Computed values

CaZrO<sub>3</sub> (calcium zirconium oxide), (010) thin film, around 10 Å in thickness, indices relative to the ordered structure's axes, outermost Ca exchanged for Sr by HSE06 → E<sub>vac</sub> − E<sub>VBM</sub> 3.2 eV